{"compound": "clean RuAl(110)", "system": "C atom (in C4H9S; bonded to 2 H, C and S) of reacted BuSH (split into C4H9S (on Ru) and H (on Ru)), coverage 1.00 per nm²", "method": "r²SCAN ΔSCF on r²SCAN+rVV10 geometries", "remark": "its lab check passed, but had no case like this; other products may be lower", "C 1s core-level binding energy relative to EF (calibrated against one experimental peak) [eV]": 284.49}
{"compound": "pristine molybdenum (110) substrate", "system": "C atom (bonded to H, O and 2 C) of intact adsorbed AlMe2(OiPr), coverage 0.89 per nm²", "method": "PBEsol ΔSCF on r²SCAN+rVV10 geometries", "remark": "its lab check passed, but had no case like this; at best metastable, as a reacted form is lower", "C 1s core-level binding energy relative to EF (calibrated against one experimental peak) [eV]": 286.29}
{"compound": "SiO2 (amorphous, 4.1 surface OH per nm²)", "system": "C atom (in C2H6Al; bonded to 3 H and Al; one of 2 alike) of reacted AlMe3 (split into C2H6Al (on O) and CH3 (on Si)), coverage 0.69 per nm²", "method": "PBEsol ΔSCF on r²SCAN+rVV10 geometries", "remark": "its lab check passed, but had no case like this; one small patch, and a learned potential made the glass; the surface is metastable, as it has a lower form; other products may be lower", "C 1s binding energy (referenced to the vacuum level of the adsorbate-free surface, calibrated to one measured line) [eV]": 288.89}
{"compound": "clean anatase TiO2(101)", "system": "C atom (bonded to H and 2 O) of intact adsorbed HCOOH, coverage 0.86 per nm²", "method": "HSE06 ΔSCF on r²SCAN+rVV10 geometries", "remark": "less sure, as electrons probably drifted into a level that the hole pulls down", "C 1s binding energy (referenced to the vacuum level of the adsorbate-free surface, calibrated to one measured line) [eV]": 295.30}
{"compound": "bare Ru(0001)", "system": "C atom (bonded to H, 2 C and Ru, and to Ru of the surface; one of 2 alike) of intact adsorbed (benzene)(1,3-cyclohexadiene)ruthenium, coverage 0.99 per nm²", "method": "RPBE ΔSCF on r²SCAN+rVV10 geometries", "remark": "its lab check passed, but had no case like this; partly dissociated, with a bond stretched by over 18%; at best metastable, as a reacted form is lower", "C 1s core-level binding energy relative to EF (calibrated against one experimental peak) [eV]": 284.31}
{"compound": "bare C54-phase TiSi2(001)", "system": "C atom (bonded to H, 2 C and Co, and to Ti of the surface; C-C 1.43 Å, C-Co 2.16 Å, C-surface Ti 2.33 Å) of intact adsorbed CoCp2, coverage 0.64 per nm²", "method": "RPBE ΔSCF on r²SCAN+rVV10 geometries", "remark": "its lab check passed, but had no case like this; the thin slab distorts; the surface is metastable, as it has a lower form; partly dissociated, with a bond stretched by over 18%", "C 1s core-level binding energy relative to EF (calibrated against one experimental peak) [eV]": 284.59}
{"compound": "gaseous pentamethylcyclopentadiene (C5Me5H)", "system": "C atom (bonded to H and 3 C), isolated molecule", "method": "PBEsol ΔSCF on r²SCAN+rVV10 geometries", "C 1s BE (vs. E_vac, one-point calibration to experiment) [eV]": 290.31, "C 1s binding energy shift relative to C bonded to 4 H in gas-phase CH4 [eV]": -0.53}
{"compound": "chlorine-passivated Si(100)-2×1 surface with a single Cl on every dimer atom", "system": "C atom (in C11H13Hf; bonded to H, 2 C and Hf; one of 10 alike) of reacted HfCp2Me2 (split into C11H13ClHf (with Cl from the slab, with no bond to the surface) and CH3 (on Si)), coverage 0.85 per nm²", "method": "HSE06 ΔSCF on r²SCAN+rVV10 geometries", "remark": "its lab check passed, but had no case like this; other products may be lower", "C 1s binding energy (referenced to the vacuum level of the adsorbate-free surface, calibrated to one measured line) [eV]": 289.83}
{"compound": "Si3N4 (amorphous, 4.3 NH2 + 4.3 NH per nm²)", "system": "C atom (in C4H8O; bonded to 2 H and 2 C; one of 2 alike) of reacted butanal (inserted into a surface Si-N bond), coverage 0.86 per nm²", "method": "HSE06 ΔSCF on r²SCAN+rVV10 geometries", "remark": "its lab check passed, but had no case like this; one small patch, and a learned potential made the glass; the surface is metastable, as it has a lower form; other products may be lower", "C 1s binding energy (referenced to the vacuum level of the adsorbate-free surface, calibrated to one measured line) [eV]": 289.11}
{"compound": "clean TiN(100)", "system": "C atom (bonded to H, 2 C and Co; one of 2 alike) of intact adsorbed CoCp(CO)2, coverage 0.86 per nm²", "method": "r²SCAN ΔSCF on r²SCAN+rVV10 geometries", "remark": "its lab check passed, but had no case like this; partly dissociated, with a bond stretched by over 18%", "C 1s core-level binding energy relative to EF (calibrated against one experimental peak) [eV]": 284.43}
{"compound": "hydroxyl-covered MgO(111) bearing 13.1 bridge-bonded OH per nm²", "system": "C atom (in C2F3O2; bonded to 2 O and C) of the adsorbed product of the step OH* + CF3COOH → O2CCF3* + H2O, coverage 1.09 per nm²", "method": "HSE06 ΔSCF on r²SCAN+rVV10 geometries", "remark": "its lab check passed, but had no case like this; the product may have lower forms; less sure, as electrons probably drifted into a level that the hole pulls down", "C 1s binding energy (referenced to the vacuum level of the adsorbate-free surface, calibrated to one measured line) [eV]": 292.42}
{"compound": "hydroxylated α-Al2O3(0001), with 15.3 bridging OH per nm²", "system": "C atom (in C4H12NSi; bonded to 3 H and Si; one of 2 alike) of the adsorbed product of the step O-H* + SiMe2(NMe2)2 → O-SiMe2(NMe2)* + HNMe2, coverage 0.73 per nm²", "method": "r²SCAN ΔSCF on r²SCAN+rVV10 geometries", "remark": "its lab check passed, but had no case like this; the product may have lower forms", "C 1s binding energy (referenced to the vacuum level of the adsorbate-free surface, calibrated to one measured line) [eV]": 288.66}
{"compound": "gaseous (cyclopentadienyl)tris(dimethylamido)zirconium (ZrCp(NMe2)3)", "system": "C atom (bonded to 3 H and N; one of 6 alike), isolated molecule", "method": "PBEsol ΔSCF on r²SCAN+rVV10 geometries", "remark": "its lab check passed, but lacked some of these elements", "C 1s BE (vs. E_vac, one-point calibration to experiment) [eV]": 290.78, "C 1s binding energy shift relative to C bonded to 4 H in gas-phase CH4 [eV]": -0.06}
{"compound": "clean (-111)-oriented monoclinic HfO2 surface", "system": "C atom (bonded to O and 2 C, and to O of the surface) of intact adsorbed acetylacetone (enol), coverage 0.76 per nm²", "method": "HSE06 ΔSCF on r²SCAN+rVV10 geometries", "remark": "its lab check passed, but had no case like this; at best metastable, as a reacted form is lower", "C 1s binding energy (referenced to the vacuum level of the adsorbate-free surface, calibrated to one measured line) [eV]": 293.59}
{"compound": "pristine cobalt (0001) substrate", "system": "C atom (in CH3; bonded to 3 H, and to 3 Co of the surface; one of 2 alike) of reacted Pt(MeCp)Me3 (split into C7H10Pt (on Co) and 2 × CH3 (on Co)), coverage 1.19 per nm²", "method": "RPBE ΔSCF on r²SCAN+rVV10 geometries", "remark": "its lab check passed, but had no case like this; other products may be lower", "C 1s core-level binding energy relative to EF (calibrated against one experimental peak) [eV]": 283.66}
{"compound": "pristine rhodium (111) substrate", "system": "C atom (in C5H5; bonded to H and 2 C, and to Rh of the surface; one of 5 alike) of the adsorbed product of the step RuCp2 → Ru(C5H5)* + C5H5*, coverage 1.01 per nm²", "method": "RPBE ΔSCF on r²SCAN+rVV10 geometries", "remark": "its lab check passed, but had no case like this; the product may have lower forms", "C 1s core-level binding energy relative to EF (calibrated against one experimental peak) [eV]": 284.23}